Calculated properties

Compound  Space group  Case  Functional  Remark  Specific surface energy [J m-2]  experiment
rock-salt indium(III) arsenide(110) surface  -  4.0 Å film  DFT (LDA)  doubtful: it includes the strain energy of another functional's geometry  0.63  InAs (F-43m): surface energy 0.43 J/m² (single crystal, (110) face, indentation)
monoclinic Ge<sub>5</sub>S<sub>2</sub>SeTe<sub>2</sub>(010) surface  Cm  7.9 Å film  DFT-HSE06  doubtful: it includes the strain energy of another functional's geometry  0.10  -
cubic TaRuCoGa(110) surface  F-43m  8.5 Å film  DFT-PBEsol  -  2.20  -
orthorhombic VPd<sub>5</sub>(010) surface  Cmmm  22.8 Å film  r2SCAN+rVV10  doubtful: it includes the strain energy of another functional's geometry  1.85  -